{"formula": "LaPt3", "sg": "Pm-3m", "xc": "r2SCAN", "ΔHf [eV/atom]": -0.88}
{"formula": "Re16CuB24", "sg": "P-3m1", "xc": "r2SCAN", "magnetization M [μ_B/atom]": 0.00}